Computed values

AgGa5Se8 (P1) / r²SCAN+rVV10 / formation energy from the elements -0.64 eV atom⁻¹
LaGeBi2 (Pmma, No. 51) / optB86b-vdW / average volume per atom 30.2 A^3/atom
Zn2Ga2S5 (C2), P on S's site / r²SCAN, against HSE06's band edges / donor CTL below the CB minimum 2.72 eV / acceptor charge transition level referenced to the VBM 1.48 eV / distance of the deepest charge transition level from the closer band edge 1.48 eV / E_peak of the acceptor emission 1.27 eV / classical energy barrier to non-radiative capture at the defect 0.68 eV
KTlLa2Se4 (R-3m, No. 166) / r²SCAN+rVV10 / magnetic moment 0.00 Bohr magnetons per atom